First-principles data

Calculations on Ru(CH$_{2}$CHCHCH$_{2}$)(CO)$_{3}$* on CH$_{2}$CHCHCH$_{2}$-precovered Ru(0001), 1.9 CH$_{2}$CHCHCH$_{2}$ nm⁻² (slab cell with a surface area of 1.59 nm²) with rev-vdW-DF2 (remark: a ligand is bound by another atom than usual) yield a longest C-O bond length in the adsorbate of 1.26 angstrom and an adsorbate Ru–O bond length of 2.23 angstrom.